Simulation summary

We ran vdW-DF on Au2Cs3KP2 (space group Pm, no. 6) and found that its formation energy is -0.6 eV per atom.
When VSnPtSe6 (space group Cm) is calculated with r2SCAN+D3(BJ), the formation energy is -0.5 eV per atom.
We ran MS1 on CsCuF5 (space group Immm, no. 71) (remark: doubtful: it includes the strain energy of another functional's geometry) and found that its formation energy is -1.7 eV per atom.
We ran DFT-PBEsol on O4Pb2Si (space group I4/mmm, no. 139) and found that its formation energy is -1.7 eV per atom. Measurements on O4Pb2Si (phase not stated) find a formation enthalpy of -1363.1 kJ/mol (298 K).